Simulation summary

compound  space group  system  method  remark  A$_{iso}$(¹⁷⁷Hf) [MHz]  axial part (A∥ − A$_{iso}$)/2 of the ¹⁷⁷Hf hyperfine tensor [MHz]
HfO$_{2}$  Pca2$_{1}$  nitrogen-on-oxygen substitution paired with a strontium-on-hafnium substitution, charge 0, spin 1/2, on the O site with 3 Hf at a mean 2.10 Å, about C1 symmetry, nucleus: Hf with 6 O at 1.99 to 2.25 Å and 1 N at 2.16 Å, 2.16 Å from the atom with the most spin  DD-PBE0 on HSE06 geometries  the electron may be partly the host's own; the isotropic part lacks core polarization  -14.3  -0.45